First-principles data

Within DFT-PBEsol, AuPbAs [P213] is found to have a volume of 23.2 Å³/atom. Within PET-OMat-S (machine-learned potential), orthorhombic PtFe₇ [Pmmm] (using the Fe₇Ni cell parameters) is found to have a shear modulus (Hill average) of 85.02 GPa, a Young's modulus (Hill average) of 117.3 GPa, a Poisson's ratio (Hill average) of -0.310, a longitudinal speed of sound in a polycrystal of 3.607 km/s, a transverse speed of sound in a polycrystal of 2.837 km/s and an elastic Debye temperature of 398.2 K.